At the DFT-r2SCAN level, LaRh4Sn6 (I-42m) shows a mean density of states in a window of roughly ±0.4 eV centred on E_F of 0.402 states/eV per atom.

At the DFT-r2SCAN level, Ti4C3Ge MAX phase shows a mean density of states in a window of roughly ±0.4 eV centred on E_F of 0.272 states/eV per atom.

According to optB86b-vdW, Cd_Mg in tetragonal MgWPt2 (P4/mmm) (1 in 8) has a mean density of states in a window of roughly ±0.4 eV centred on E_F of 0.510 states/eV per atom.

At the DFT-r2SCAN level, Cu substituting for Ni (4-fold site) in Sr2PtNi3Ge4 (C222) (1 in 9) shows a mean density of states in a window of roughly ±0.4 eV centred on E_F of 0.518 states/eV per atom.

At the r2SCAN+SOC level, Pb substituting for W in WP2 (Cmc21) (1 in 12) shows a mean density of states in a window of roughly ±0.4 eV centred on E_F of 0.259 states/eV per atom.

At the HISS level, monoclinic Ba4PdAu (C2/c) shows a mean density of states in a window of roughly ±0.4 eV centred on E_F of 0.695 states/eV per atom.

According to DFT (LDA), rhombohedral Bi3S4 (R-3m) has a mean density of states in a window of roughly ±0.4 eV centred on E_F of 0.358 states/eV per atom.

According to DFT (LDA), neutral Ti_Bi in hexagonal TiBiSe2 (P-6m2) (36-atom cell) has a mean density of states in a window of roughly ±0.4 eV centred on E_F of 0.719 states/eV per atom, a spin polarization near E_F of 1.87 % and a maximum spin magnetic moment on a single atom of 0.231 μB.

At the DFT-HSE06 level, tetragonal RuCo2Al3 (P4/mmm) shows a mean density of states in a window of roughly ±0.4 eV centred on E_F of 0.227 states/eV per atom.

At the DFT-PBEsol level, Sn_C (next to 1 Si and 3 W) in trigonal WSi2C3 (P3m1) (8.33% Sn) (remark: doubtful: the cells may differ in a second way, such as a distortion that only some of them made, so their differences needn't come from the stated change) shows a mean density of states in a window of roughly ±0.4 eV centred on E_F of 0.278 states/eV per atom.

According to optB88-vdW, neutral V_Si (next to 3 C) in orthorhombic Si4C3Ge (Pmn2_1) (32-atom cell) has a mean density of states in a window of roughly ±0.4 eV centred on E_F of 0.112 states/eV per atom.

According to DFT-r2SCAN, corundum-type Ti2O3 (R-3c) has a mean density of states in a window of roughly ±0.4 eV centred on E_F of 0.533 states/eV per atom.

At the HISS level, Hf substituting for Ta (15-fold site) in Ta3GaC (Cmcm) (1 in 18) shows a mean density of states in a window of roughly ±0.4 eV centred on E_F of 0.284 states/eV per atom.

At the BEEF-vdW level, neutral Al_Ga (4-fold site) in tetragonal Ba2AuGa3Al4 (P-4m2) (30-atom cell) shows a mean density of states in a window of roughly ±0.4 eV centred on E_F of 0.366 states/eV per atom.

According to DFT-r2SCAN, Pt substituting for Pd (5-fold site) in MgPd4Sn2 (R-3m) (1 in 16) has a mean density of states in a window of roughly ±0.4 eV centred on E_F of 0.441 states/eV per atom.

According to DFT-r2SCAN, neutral Vac_V (next to 2 S and 4 Se) in orthorhombic MoVS3Se (Pmm2) (24-atom cell) has a mean density of states in a window of roughly ±0.4 eV centred on E_F of 0.528 states/eV per atom.

At the DFT-r2SCAN level, a neutral Sn vacancy (next to 5 Sb and 1 Te) in Sn4Sb3Te (Cmmm) (32-atom cell) shows a mean density of states in a window of roughly ±0.4 eV centred on E_F of 0.464 states/eV per atom.

At the r2SCAN+rVV10 level, Ag_Au in orthorhombic AuAl (Pnma) (25% Ag) (remark: doubtful: the cells may differ in a second way, such as a distortion that only some of them made, so their differences needn't come from the stated change) shows a mean density of states in a window of roughly ±0.4 eV centred on E_F of 0.206 states/eV per atom.

According to DFT-PBEsol, Ga_Sc in rock-salt scandium monosulfide (1 in 16) has a mean density of states in a window of roughly ±0.4 eV centred on E_F of 0.471 states/eV per atom.

At the DFT-PBEsol level, neutral V_Y (next to 3 Sb and 3 Te) in rhombohedral Y8Sb3PTe4 (R-3m) (32-atom cell) shows a mean density of states in a window of roughly ±0.4 eV centred on E_F of 0.332 states/eV per atom.

At the r2SCAN+SOC level, a neutral H interstitial in PdCu2 (I4/mmm) (27-atom cell) shows a mean density of states in a window of roughly ±0.4 eV centred on E_F of 0.265 states/eV per atom.

According to BEEF-vdW, eta-Fe5Si3 has a mean density of states in a window of roughly ±0.4 eV centred on E_F of 0.892 states/eV per atom, a spin polarization near E_F of -46.95 % and a maximum spin magnetic moment on a single atom of 1.885 μB. In the lab, it shows an ordered moment of 1.05 μB (D8_8 (Mn5Si3 type), for Fe, 0 K, 4d site).

At the DFT-PBEsol level, neutral Nb_Sr (site 2 of 2) in trigonal Sr3NbFe2O9 (P-3m1) (45-atom cell) shows a mean density of states in a window of roughly ±0.4 eV centred on E_F of 0.238 states/eV per atom, a spin polarization near E_F of -88.29 %, a net magnetic moment of the simulation cell (spin only) of 18 μB and a maximum spin magnetic moment on a single atom of 3.337 μB.

At the r2SCAN-L level, monoclinic Ti5Ge (C2/m) shows a mean density of states in a window of roughly ±0.4 eV centred on E_F of 1.234 states/eV per atom.